r2SCAN with HSE06 band edges run on Ir–Cd₂SeTe(001) interface (remark: this method failed a lab check: a barrier's change between two contacts on one III–V crystal; this method failed a lab check: a barrier's change between two nitrides or other such compounds on Si or Ge) finished: electron barrier = 0.10 eV, hole barrier = 0.99 eV
r2SCAN+rVV10 run on CaF₂(111) (fluorite structure) covered by Ag(111) (remark: this method failed a lab check: a work of adhesion's change between two substrates) finished: work of separation = 0.40 J/m², work of adhesion (at most twice the metal's surface energy) = 0.40 J/m², contact angle = 132 degrees
r2SCAN+rVV10 run on HfO₂(101) (tetragonal zirconia structure) covered by TiN(001) (remark: this method failed a lab check: a work of adhesion's change between two substrates) finished: work of separation = 1.61 J/m², work of adhesion (at most twice the metal's surface energy) = 1.61 J/m², contact angle = 95 degrees
r2SCAN run on a-SiO₂/largely crystalline HfO₂ with a mixed PO_x–TaO_x layer (75% P, 25% Ta) (remark: a learned potential made the glass) finished: added thickness = 3.767 Å, energy per cation from its crystalline oxide = -0.506 eV